Computed values

| compound | space group | theory | volume per atom [Å^3/atom] |
|---|---|---|---|
| Pt5PdCo2Ni4 | Imm2, orthorhombic | PBEsol | 12.8 |
| Ca4H3F5 | Pm | N12 | 11.7 |